Calculated properties

Within PET-MAD-S 1.6 (machine-learned potential), CdPbS3SeSn2 (Cm, No. 8) is found to have a heat of formation of -0.6 eV atom⁻¹. Within PBEsol, a (001) film of PtN2 (about 12 Å thick, with As for the outermost N) is found to have a mean nearest-neighbour distance of 1.746 Å, a vertical distance between the top and bottom atoms of 11.90 Å and a distance from a substituent to the closest unsubstituted atom of the slab of 1.883 Å.